Calculated properties

## interstitial H near the SiO2/Si0.5Ge0.5(001) interface, with Si0.5Ge0.5 strained to match Si, 8.6 Å into Si0.5Ge0.5 from interface 1, bonded to 1 Ge + 1 Si at charge +1 and to 1 Si at charge -1
TASK results
remark: one site in one model; shallow levels aren't counted; includes a wider rearrangement of the stack
stable charge with the Fermi level at the VBM of Si0.5Ge0.5: 1 e
stable charge with the Fermi level at the CBM of Si0.5Ge0.5: -1 e